{"formula": "SiC2N4(100)/Ca4P2O(001) heterostructure", "xc": "r2SCAN+rVV10 with HSE06 band edges", "valence offset (film less substrate) [eV]": -1.80, "conduction offset (film less substrate) [eV]": 1.73}
{"formula": "CsF(100)/CsPbF3(100) heterostructure", "xc": "r2SCAN+rVV10 with HSE06 band edges", "valence offset (film less substrate) [eV]": -3.57, "conduction offset (film less substrate) [eV]": 1.02}
{"formula": "InGaP2(001) [zincblende (100)]/MnSe(100) heterostructure", "xc": "r2SCAN+rVV10 with HSE06 band edges", "valence offset (film less substrate) [eV]": 0.194, "conduction offset (film less substrate) [eV]": -0.223}
{"formula": "Sr2Ge(100)/Si(100) heterostructure", "xc": "r2SCAN+rVV10 with HSE06 band edges", "valence offset (film less substrate) [eV]": 0.453, "conduction offset (film less substrate) [eV]": 0.121}
{"formula": "I-4 InPS4(100) on C2/m Ga2O3(100)", "xc": "r2SCAN+rVV10 with HSE06 band edges", "valence offset (film less substrate) [eV]": 0.639, "conduction offset (film less substrate) [eV]": -0.0625}
{"formula": "InGaAs2(100) [zincblende (110)]/Cu2HgSiTe4(001) heterostructure", "xc": "r2SCAN+rVV10 with HSE06 band edges", "valence offset (film less substrate) [eV]": -0.208, "conduction offset (film less substrate) [eV]": -0.343}
{"formula": "hexagonal CdSe(0001)A/Bi2Te2Se(0001) heterostructure", "xc": "r2SCAN+rVV10 with HSE06 band edges", "valence offset (film less substrate) [eV]": -0.750, "conduction offset (film less substrate) [eV]": 0.410}
{"formula": "Fd-3m ZnGa2O4(110) on Pmmn CrSBr(001)", "xc": "r2SCAN+rVV10 with HSE06 band edges", "valence offset (film less substrate) [eV]": -0.395, "conduction offset (film less substrate) [eV]": 2.29}